| Crystal | Space group | System | Theory | Result |
|---|---|---|---|---|
| InGa3 | I4/mmm | - | optB88-vdW | density of states within about 0.2 eV of the Fermi level 0.375 states/eV per atom; mean Fermi velocity 14.80 10⁵ m/s |
| SrBi2O6 | P-31m | Co substituting for Bi, 1 in 6 | PBEsol | substitution energy 1.09 eV |
| CoTeY3(010) surface | P21/m, #11 | t_film = 9.7 Å | OFR2 | calculated band gap 0.00 eV |
| Ni5B3 | Fmmm | Pt substituting for Ni (4-fold site), 1 in 20 | r2SCAN | lattice constant a 7.373 Å; lattice constant b 7.388 Å; lattice constant c 10.17 Å; mean distance from the doped site to its 4 nearest neighbours 2.157 Å; change in volume per atom 2.647 % |